DFT results

PH₃ on dehydrated amorphous SiO₂ with strained, exposed Si and 1.4 free OH/nm², coverage 0.69 × 10¹⁴ cm⁻², molecular state
functional: ωB97M-V//r²SCAN+rVV10
remark: the same calculation in r2SCAN+rVV10 missed its lab check; one small patch, and a learned potential made the glass; the surface is metastable, as it has a lower form
adsorption energy (negative if bound): -0.55 eV